transition-state theory on optB88-vdW//r2SCAN+rVV10 predicts that the reaction N-H* + Ru(cymene)(chd) → N-Ru(chd)(cymene·H)* (Ru(cymene)(chd) = (1,3-cyclohexadiene)(p-cymene)ruthenium) on AlN(0001) with 0.75 ML NH2 + 0.25 ML NH3 on the surface Al atoms (1.00 nm² supercell, gas pressure 10 Pa) (remark: r2SCAN+rVV10 missed its lab check on sticking probabilities; a lower path may exist; crowded by its periodic images; the path runs on past a lower product; the polar slab has an unscreened field; the product can fall back, so it assumes a further step that takes 1 s; with estimated vibrations) has a log10 of the net rate per site in s⁻¹, ignoring competing reactions (150 °C) of -28.1, a log10 of the net rate per site in s⁻¹, ignoring competing reactions (250 °C) of -25.7, a log10 of the net rate per site in s⁻¹, ignoring competing reactions (350 °C) of -24.0 and a log10 of the net rate per site in s⁻¹, ignoring competing reactions (450 °C) of -22.8.

transition-state theory on ωB97M-V//r2SCAN+rVV10 gives the reaction O-AlMe2* + H2O2 → O-AlMe(OMe)* + H2O (oxidant's insertion; following O-H* + AlMe3 → O-AlMe2* + CH4; the grafted Al is bonded to one O and one OH of the surface) on hydroxylated α-Al2O3(0001) surface (15.3 bridging OH nm⁻²) (lateral cell area of 1.37 nm²) (remark: not checked against measurements) a log10 of the rate constant of crossing the barrier in s⁻¹ (from the adsorbed state, 300 °C) of 6.2 and a log10 of the rate constant of crossing the barrier in s⁻¹ (from the adsorbed state, 400 °C) of 7.3.

ωB97M-V/SMD//B3LYP-D4 gives Si nitride Si-N bond cleavage by HF + H3O⁺ (SiF3-NHSiH3 cluster, water as solvent) (associative route in 1 M pre-associated etchant with 3 extra explicit solvent waters) (remark: this method missed its lab check; no saddle was found, so a constrained structure stands in for it) a Gibbs energy of the third transition state relative to the separated reactants (Si-N breaks, 25 °C) of 5.8 kJ/mol.

r2SCAN + spin-orbit coupling + Boltzmann transport with a constant mean free path gives Pt3Ta in P21/m (r2SCAN-relaxed structure, a < b < c) (remark: not checked against measurements) a transverse orbital magnetoresistance Δρ/ρ (averaged over three axes, with field times mean free path at 100 T nm) of 1.4 %, a transverse orbital magnetoresistance Δρ/ρ (averaged over three axes, with field times mean free path at 1000 T nm) of 42 %, a longitudinal orbital magnetoresistance Δρ/ρ (averaged over three axes, with field times mean free path at 100 T nm) of 0.66 % and a longitudinal orbital magnetoresistance Δρ/ρ (averaged over three axes, with field times mean free path at 1000 T nm) of 19 %.

r2SCAN-D4//ωB97X-D3(BJ) predicts that the gas-phase dissociative ionization e⁻ + MoCp(OH)2 → MoCp(OH)⁺ + OH + 2 e⁻ (remark: not checked against measurements; a ground state's spin is unsure) has a thermochemical threshold energy at 0 K of 9.78 eV.

DFT-LDA predicts that wurtzite AlN with Ga on 16.7% of the cation sites and Lu on 16.7% of the cation sites (stress-free, one quasi-random Al32Ga8Lu8N48 cell, single domain) (remark: not checked against measurements) has a piezoelectric constant e33 of 1.80 C/m², a piezoelectric constant e31 of -0.66 C/m², a piezoelectric constant e15 of -0.35 C/m² and a piezoelectric constant e31,f of a clamped film of -1.44 C/m².

LAK with a full core hole on r2SCAN geometries gives an O atom (neighbours Ga at 1.88 Å (which has 4 O), Ga at 1.95 Å (4 O), Zn at 2.06 Å (4 O), Zn at 2.23 Å (5 O)) in low-density amorphous structure of InGaZnO4 at 5.53 grams per cubic centimetre (pristine structure from quench run 2, 1 eV line broadening, absolute energy scale set by the measured peak of ZnO) (remark: not checked against measurements; a learned potential made the glass) a peak cross-section of the O K-edge absorption (1st of 2 peaks) of 1.63 Mb and a peak cross-section of the O K-edge absorption (2nd of 2 peaks) of 0.75 Mb.

harmonic transition-state theory on r2SCAN+rVV10//rev-vdW-DF2 predicts that the reaction Ti(N(CH3)2)3Cp(NH)* → Ti(N(CH3)2)2Cp(NH)* + N(CH3)2* on N/Ti-terminated TiN(100) (remark: the same calculation in rev-vdW-DF2 missed its lab check on barriers) has a log10 of the forward rate constant in s⁻¹ (200 °C) of 12.5, a log10 of the forward rate constant in s⁻¹ (300 °C) of 12.5, a log10 of the forward rate constant in s⁻¹ (400 °C) of 12.6 and a log10 of the backward rate constant in s⁻¹ (300 °C, per site at unit coverages) of -2.0.

ωB97M-V//r2SCAN+rVV10 gives atomic S adsorbed on hydroxylated anatase TiO2(001), with 4.7 terminal OH per nm² (adsorbate surface density 0.78 × 10¹⁸ m⁻²) (remark: not checked against measurements; the real surface's reconstruction is left out) an adsorption energy (negative if bound) of -1.42 eV.

r2SCAN meta-GGA predicts that H trapped at a vacancy in Ir in Fm-3m (H next to 3 Ir, including the vacancy's formation, H taken from H2 gas) (remark: not checked against measurements) has a solution energy (without zero-point energy) of 1.71 eV and a solution energy (with zero-point energy) of 1.75 eV.

r2SCAN meta-GGA predicts that an O atom (neighbours Ga at 1.92 Å (which has 4 O), Ga at 2.02 Å (4 O), In at 2.32 Å (6 O), In at 2.41 Å (7 O); 2.63 Å from the defect) at an O vacancy holding one H (charge +1; as H on metal; the missing O was bonded to 1 In and 2 Ga; nearest metals Ga at 2.1 Å, Ga at 2.5 Å, In at 3.1 Å, Ga at 3.2 Å and Ga at 3.6 Å) in amorphous oxide of In and Ga in the atomic ratio 2:1 (remark: such values missed their lab check; a learned potential made the glass; the sign means little, as η is near 1) has a quadrupole coupling C_Q of ¹⁷O of 2.74 MHz and a field-gradient asymmetry η of 0.85.

RPBE ΔSCF on r2SCAN+rVV10 geometries gives a C atom (bonded to 2 H, O and C; one of 5 alike) of gaseous pentaethoxoniobium (Nb(OEt)5) (molecule in isolation) (remark: its lab check passed, but lacked some of these elements) a core-level C 1s binding energy (from the vacuum level, calibrated to one measured line) of 291.51 eV and a core-level C 1s binding-energy shift (relative to C bonded to 4 H in gaseous CH4) of 0.67 eV.

DD-RSH-CAM gives Sc on Ca's site in CaF2 in Fm-3m a distance from the Sc atom to its nearest neighbour, F (charge -3) of 2.09 Å and a displacement of the Sc atom from the lattice site (charge -3) of 0.21 Å.

ωB97M-V/SMD//B3LYP-D4 with 12 explicit outer waters plus a DLPNO-CCSD(T) correction found without them predicts that the aqueous half-reaction [Pd(OH)4(H2O)2] + 2 e⁻ ⇌ [Pd(OH)4]²⁻ + 2 H2O (remark: the method's mean absolute error on like measurements is 0.09 V) has a standard reduction potential vs SHE of 0.88 V.

r2SCAN meta-GGA predicts that strontium-doped tetragonal Hf0.5Zr0.5O2 (space group P42/nmc) with Sr on 6.25% of its cation sites and compensating vacancies on 3.12% of its O sites (0% biaxial strain relative to the polar phase's (001) plane, lowest-energy orientation for this phase, one Hf15Zr15Sr2O62 SQS cell) (remark: not checked against measurements; the tetragonal cell is distorted, and is tetragonal only on average) has a shortest edge of the pseudocubic cell of 5.058 Å, a middle edge of the pseudocubic cell of 5.118 Å and a longest edge of the pseudocubic cell of 5.290 Å.

GGA-PBEsol gives Pca21-phase HfO2 with W on 6.25% and vacancies on 3.12% of the cation sites, the vacancies compensating the dopant charge (zero external stress, one Hf29W2O64 SQS supercell, one domain, index 1 for the long axis and 3 for the polar axis, pointing along P relative to fluorite) (remark: not checked against measurements) an elastic constant C11 of 339 GPa, an elastic constant C22 of 356 GPa, an elastic constant C33 of 347 GPa, an elastic constant C23 of 117 GPa, an elastic constant C13 of 99 GPa and an elastic constant C12 of 131 GPa.

r2SCAN meta-GGA gives an In atom (bonded to 5 O; 3.84 Å from the defect) at an O vacancy (charge +2; the missing O was bonded to 3 In; nearest metals In at 2.0 Å, In at 2.3 Å, In at 2.7 Å, In at 3.2 Å and In at 3.3 Å) in amorphous oxide of In and Zn in the atomic ratio 5:1 (remark: such values missed their lab check, which had only other elements; a learned potential made the glass) a quadrupole coupling C_Q of ¹¹⁵In of -354 MHz and a field-gradient asymmetry η of 0.17.

rev-vdW-DF2 gives PF on the Al/Co-terminated (110) surface of CoAl a shortest bond from adsorbate P to surface Co of 2.06 Å, a shortest bond from adsorbate P to surface Al of 2.58 Å and a F-P bond length within the adsorbate of 1.61 Å.

LAK on r2SCAN geometries gives an O atom (bonded to 1 In, 1 Ga and 2 Zn; 3.32 Å from the defect) at an O vacancy holding two H (charge +2; as one H on metal and a hydroxyl; the missing O was bonded to 1 In and 3 Zn; nearest metals Zn at 1.8 Å, In at 2.0 Å, Zn at 2.4 Å, Zn at 2.4 Å and In at 3.6 Å) in amorphous In-Ga-Zn oxide (In:Ga:Zn = 5:1:6) (remark: such values missed their lab check; a learned potential made the glass; includes a lasting rearrangement of the glass) a quadrupole coupling C_Q of ¹⁷O of -3.01 MHz.

r2SCAN meta-GGA predicts that InP (indium monophosphide) in F-43m (under uniaxial compression along [111], all other stress components relaxed) has a stiffness of the softest long-wavelength acoustic wave (at 20% compressive strain) of 7.6 GPa.

LAK on r2SCAN geometries predicts that 3C-SiC (F-43m) with Sn on 0.926% of the Si sites (4.5×10²⁰ cm⁻³) (periodic array of neutral dopants, at the undoped r2SCAN lattice, no spin-orbit coupling) (remark: not checked against measurements) has a band velocity relative to the undoped band's (corrected for the array's band folding, conduction band, at the level that one electron per dopant would reach) of 1, a spectral weight kept by the unfolded band (conduction band, at the level that one electron per dopant would reach) of 99 %, a share of the band on Sn (conduction band, at the level that one electron per dopant would reach) of 1.1 % and a share of the band on the replaced atom before doping (conduction band, at the level that one electron per dopant would reach) of 0.7 %.

scalar-relativistic MP2 gives the As + I system (two neutral atoms in free space) (ΔE = E_pair − ΣE_atom, lowest electronic state identified) (remark: not checked against measurements) an interaction energy (1.4 Å apart) of 39.85 eV, an interaction energy (1.5 Å apart) of 26.12 eV, an interaction energy (1.6 Å apart) of 16.59 eV, an interaction energy (1.8 Å apart) of 5.532 eV, an interaction energy (2 Å apart) of 0.525 eV and an interaction energy (2.2 Å apart) of -1.520 eV.

HISS predicts that Si_Hf point defect close to the interface of amorphous HfO2 on amorphous InGaZnO4 (d = 2.5 Å from interface 2 into a-HfO2, local coordination 6 × O) (remark: one site in one model; includes a wider rearrangement of the stack; the same calculation in HSE06 missed its lab check) has an effective correlation energy U (charge +1) of -1.30 eV.

transition-state theory on rev-vdW-DF2//r2SCAN+rVV10 gives the reaction O-H* + MoCl5 → O-MoCl4* + HCl at a full inhibitor layer of (tert-butyl)(dimethylamino)dimethylsilane (bound by SiMe2(tBu)(NMe2) + H* → SiC6H15* + C2H7N; 2.1 per nm²) on a-SiO2 with a surface OH coverage of 4.1 per nm² (1.45 nm² supercell, gas pressure 10 Pa) (remark: not checked against measurements; one patch of a glass that a learned potential made; the slab has a lower form; with estimated vibrations) a Arrhenius activation energy of the reaction from the adsorbed state (400 °C) of 1.43 eV, a log10 of the rate constant of the reaction from the adsorbed state in s⁻¹ (400 °C) of 0.6, a log10 of the reverse rate constant in s⁻¹ (400 °C) of 8.2 and a log10 of the reaction probability per collision (400 °C) of -12.1.